First-principles data

* FrLiCdO₂ (#12): r²SCAN 4d-projected electron count per Cd site in the occupied bands 10, centroid of the occupied Cd 4d PDOS (E_VBM = 0) -6.77 eV, 2p-projected electron count per O site in the occupied bands 5.4, centroid of the occupied O 2p PDOS (E_VBM = 0) -1.22 eV
* Ga₇Al (#225): r²SCAN 4s-projected electron count per Ga site in the occupied bands 1.2, gallium 4s band centre (filled states only, Fermi level at zero) -5.26 eV, 4p-projected electron count per Ga site in the occupied bands 1.8, gallium 4p band centre (filled states only, Fermi level at zero) -4.58 eV, 3p-projected electron count per Al site in the occupied bands 1.7, aluminum 3p band centre (filled states only, Fermi level at zero) -4.87 eV
* ScZrCoNi (F-43m): r²SCAN 3d-projected electron count per Sc site in the occupied bands 1.9, scandium 3d band centre (filled states only, Fermi level at zero) -2.28 eV, 4d-projected electron count per Zr site in the occupied bands 3.3, zirconium 4d band centre (filled states only, Fermi level at zero) -2.41 eV, 3d-projected electron count per Co site in the occupied bands 7.8, cobalt 3d band centre (filled states only, Fermi level at zero) -2.34 eV
* Zr₆InBi₂ (#189): r²SCAN 6s-projected electron count per Bi site in the occupied bands 1.6, bismuth 6s band centre (filled states only, Fermi level at zero) -11.78 eV, 6p-projected electron count per Bi site in the occupied bands 3.6, bismuth 6p band centre (filled states only, Fermi level at zero) -3.52 eV
* CaAuZn₄ (#63): r²SCAN 5d-projected electron count per Au site in the occupied bands 9.8, gold 5d band centre (filled states only, Fermi level at zero) -5.13 eV, 3d-projected electron count per Zn site in the occupied bands 10, zinc 3d band centre (filled states only, Fermi level at zero) -7.46 eV
* KInS₂ (#15): r²SCAN+rVV10 3p-projected electron count per K site in the occupied bands 6.0, centroid of the occupied K 3p PDOS (E_VBM = 0) -12.69 eV, 5s-projected electron count per In site in the occupied bands 0.9, centroid of the occupied In 5s PDOS (E_VBM = 0) -5.76 eV, 5p-projected electron count per In site in the occupied bands 1.6, 3p-projected electron count per S site in the occupied bands 4.9
* SrPdF₄ (#70): r²SCAN 4d-projected electron count per Pd site in the occupied bands 8.4, centroid of the occupied Pd 4d PDOS (E_VBM = 0) -1.36 eV, 2p-projected electron count per F site in the occupied bands 5.7, centroid of the occupied F 2p PDOS (E_VBM = 0) -4.50 eV
* Sc₂Mn₄Ni₃C₃ (#15): r²SCAN 2p-projected electron count per C site in the occupied bands 3.4, carbon 2p band centre (filled states only, Fermi level at zero) -4.40 eV
* AcSb₃S₆ (#11): r²SCAN+rVV10 3p-projected electron count per S site in the occupied bands 4.6, centroid of the occupied S 3p PDOS (E_VBM = 0) -2.48 eV
* Nb2Te3Se (P-6m2): r²SCAN+rVV10 4p-projected electron count per Se site in the occupied bands 4.4, selenium 4p band centre (filled states only, Fermi level at zero) -3.12 eV
* CsAuS₃ (#15): r²SCAN+rVV10 5p-projected electron count per Cs site in the occupied bands 6.0, centroid of the occupied Cs 5p PDOS (E_VBM = 0) -7.96 eV, 5d-projected electron count per Au site in the occupied bands 9.6, centroid of the occupied Au 5d PDOS (E_VBM = 0) -3.10 eV, 3p-projected electron count per S site in the occupied bands 4.4, centroid of the occupied S 3p PDOS (E_VBM = 0) -3.08 eV
* CsRbCoI4 (P21/m): r²SCAN+U+rVV10 5p-projected electron count per I site in the occupied bands 5.6, centroid of the occupied I 5p PDOS (E_VBM = 0) -1.16 eV
* FrCuNpTe3 (Cmcm): r²SCAN+rVV10 3d-projected electron count per Cu site in the occupied bands 9.8, centroid of the occupied Cu 3d PDOS (E_VBM = 0) -1.89 eV, 6d-projected electron count per Np site in the occupied bands 2.4, 5f-projected electron count per Np site in the occupied bands 4.0, centroid of the occupied Np 5f PDOS (E_VBM = 0) -0.85 eV, 5s-projected electron count per Te site in the occupied bands 1.7
* Mg₅Au₂In₂ (#64): r²SCAN 5d-projected electron count per Au site in the occupied bands 9.8, gold 5d band centre (filled states only, Fermi level at zero) -5.21 eV, 5s-projected electron count per In site in the occupied bands 1.7, indium 5s band centre (filled states only, Fermi level at zero) -5.23 eV, 5p-projected electron count per In site in the occupied bands 2.9, indium 5p band centre (filled states only, Fermi level at zero) -2.19 eV
* C₇H₇NS₄W (#2): r²SCAN+rVV10 2p-projected electron count per C site in the occupied bands 2.8, centroid of the occupied C 2p PDOS (E_VBM = 0) -5.39 eV, 3p-projected electron count per S site in the occupied bands 4.3, centroid of the occupied S 3p PDOS (E_VBM = 0) -2.02 eV
* B2 TiRh: r²SCAN 3d-projected electron count per Ti site in the occupied bands 2.8, titanium 3d band centre (filled states only, Fermi level at zero) -2.87 eV, 4d-projected electron count per Rh site in the occupied bands 8.3, rhodium 4d band centre (filled states only, Fermi level at zero) -3.66 eV
* Cu4CoS4 (I-42m): r²SCAN 3d-projected electron count per Cu site in the occupied bands 9.6, copper 3d band centre (filled states only, Fermi level at zero) -2.79 eV, 3d-projected electron count per Co site in the occupied bands 7.6, cobalt 3d band centre (filled states only, Fermi level at zero) -3.35 eV, 3p-projected electron count per S site in the occupied bands 4.9, sulfur 3p band centre (filled states only, Fermi level at zero) -4.39 eV
* MgPdAuGa (#216): r²SCAN 4p-projected electron count per Ga site in the occupied bands 2.8, gallium 4p band centre (filled states only, Fermi level at zero) -3.72 eV
* Cs3RbMn2Cl9 (P-3m1): r²SCAN+U+rVV10 3p-projected electron count per Cl site in the occupied bands 5.7, chlorine 3p band centre (filled states only, Fermi level at zero) -2.23 eV
* C₁₅H₁₈INO (#2): r²SCAN+rVV10 2p-projected electron count per N site in the occupied bands 3.3, centroid of the occupied N 2p PDOS (E_VBM = 0) -5.40 eV, 5p-projected electron count per I site in the occupied bands 4.9, centroid of the occupied I 5p PDOS (E_VBM = 0) -1.99 eV
* La2Mg4RhPt (Amm2): r²SCAN 5d-projected electron count per La site in the occupied bands 2.6, lanthanum 5d band centre (filled states only, Fermi level at zero) -1.96 eV, 4f-projected electron count per La site in the occupied bands 0.2, lanthanum 4f band centre (filled states only, Fermi level at zero) -1.57 eV, 4d-projected electron count per Rh site in the occupied bands 8.7, rhodium 4d band centre (filled states only, Fermi level at zero) -2.20 eV
* Pt₂ZnGa₄ (#166): r²SCAN 5d-projected electron count per Pt site in the occupied bands 9.0, platinum 5d band centre (filled states only, Fermi level at zero) -4.04 eV, 3d-projected electron count per Zn site in the occupied bands 9.9, zinc 3d band centre (filled states only, Fermi level at zero) -7.55 eV, 4s-projected electron count per Ga site in the occupied bands 1.2, gallium 4s band centre (filled states only, Fermi level at zero) -6.48 eV
* CaY₂HfO₆ (#146): r²SCAN 4d-projected electron count per Y site in the occupied bands 1.2, centroid of the occupied Y 4d PDOS (E_VBM = 0) -2.01 eV, 5d-projected electron count per Hf site in the occupied bands 1.7, centroid of the occupied Hf 5d PDOS (E_VBM = 0) -2.41 eV, 2p-projected electron count per O site in the occupied bands 5.0, centroid of the occupied O 2p PDOS (E_VBM = 0) -1.39 eV
* NH₄(C₂HO₄)(C₂H₂O₄)·2H₂O (#2): r²SCAN+rVV10 2p-projected electron count per C site in the occupied bands 1.9, centroid of the occupied C 2p PDOS (E_VBM = 0) -6.25 eV, 1s-projected electron count per H site in the occupied bands 0.4, centroid of the occupied H 1s PDOS (E_VBM = 0) -7.07 eV, 2p-projected electron count per O site in the occupied bands 4.8, centroid of the occupied O 2p PDOS (E_VBM = 0) -3.48 eV